Simulation summary

Q: What does PBEsol give for Au2AsPSe8 [C2]?
A: The lowest zone-center optical phonon frequency (negative if imaginary) is -36.17 cm-1.

Q: What does PBEsol give for triclinic S5 Se3 Sn2 W1 Zr1 [P1, No. 1]?
A: The compression modulus is 30 GPa.

Task: estimate the r²SCAN result for AlB2-type chromium diboride [P6/mmm, No. 191].
Answer: magnetic moment 0.67 Bohr magnetons per atom

Q: What does WC give for cubic Ge1 O8 Si1 Zn4 [F-43m, No. 216] (remark: doubtful: it includes the strain energy of another functional's geometry)?
A: The mixing enthalpy with respect to Fd-3m Zn<sub>2</sub>GeO<sub>4</sub> and Fd-3m Zn<sub>2</sub>SiO<sub>4</sub> is 5.160 meV per atom.

Q: What does SCAN+rVV10 give for Ba2LaZrO6 [C2/m] (at 12 GPa)?
A: The cell volume per atom is 15.2 Å3/atom.

Q: What does r²SCAN+SOC give for trigonal Hf1 V5 [P-3m1, No. 164]?
A: The density of electronic states g(E) within roughly 0.2 eV on either side of the Fermi level is 1.508 states/eV per atom.

Q: What does HSE06+D3 give for triclinic Br1 C2 N1 O1 [P-1, No. 2] (remark: doubtful: two programs disagree under rVV10)?
A: The lattice parameter a is 4.239 angstrom.

Task: estimate the MS1 result for orthorhombic Al1 Lu1 O8 Ta2 [Cmmm, No. 65].
Answer: calculated bandgap energy 2.75 eV

Task: estimate the GFN1-xTB (tight binding) result for monoclinic Al3 Ga1 P3 Sb1 [Cm, No. 8] (at 1 GPa).
Answer: lowest zone-center optical phonon frequency (negative if imaginary) 29.43 cm-1

Q: What does PBEsol give for tetragonal Mo5 Ti3 [P4mm, No. 99]?
A: The lowest zone-center optical phonon frequency (negative if imaginary) is 61.56 cm-1, the 300 K lattice-scattering resistivity in the basal plane is 25.81 micro-ohm cm, the phonon contribution to the c-axis resistivity at room temperature is 55.71 micro-ohm cm, the electron-phonon coupling constant λ is 0.810 and the electronic mean free path at room temperature is 3.912 nm.

Task: estimate the HSEsol result for orthorhombic Al1 Co3 Mn2 [Cmmm, No. 65] ((100) plane strained biaxially by +2.25%).
Answer: magnetic moment 1.97 Bohr magnetons per atom

Task: estimate the MS1 result for tetragonal Ag1 Ge1 O4 Sc1 [I-4, No. 82].
Answer: ΔE<sub>f</sub> -2.00 eV/atom